{"compound": "trigonal CoAuCu", "space_group": "P3m1", "system": "+2% biaxial strain in the (11-20) plane", "method": "DFT-LDA", "total magnetic moment per atom [Bohr magnetons per atom]": 0.5}
{"compound": "hexagonal Gd2O3", "space_group": "P-3m1", "system": "-1.2% biaxial strain in the (10-10) plane", "method": "HSE06 hybrid DFT", "total magnetic moment per atom [Bohr magnetons per atom]": 2.8}